the reaction MoO2Cl2* → MoOCl2* + O* on Mo(110) precovered with 5.3 H per nm², 1.12 nm² cell by r²SCAN+rVV10//rev-vdW-DF2 (remark: the same calculation in rev-vdW-DF2 missed its lab check on clean surfaces' barriers) => transition-state energy relative to the gas-phase reactant -5.13 eV, ΔETS relative to the clean surface (gas-phase reference for both) 0.08 eV
reaction Ru(C2H5)Cp(CO)2* → RuCp(CO)2* + C2H5* on Ru(0001) precovered with 5.0 O per nm², 1.59 nm² of surface per periodic cell by RPBE//rev-vdW-DF2 => transition-state energy relative to the gas-phase reactant 1.32 eV, ΔETS relative to the clean surface (gas-phase reference for both) 1.01 eV